Calculated properties

Within a mean-field microkinetic model on RPBE//rev-vdW-DF2 (worse than guessing on published processes), thermal ALD of Cu on Cu(111) from [CuCl]3, then N2H4 (doses: 10 Pa for 2 s then 100 Pa for 10 s, with 5 s purges) (remark: this model missed its lab check; growth may be false or begin too cold, as the functionals may put it too far downhill; no growth of Cu) is found to have a net growth per cycle (GPC) of Cu at 400 °C of 0.029 atoms/nm².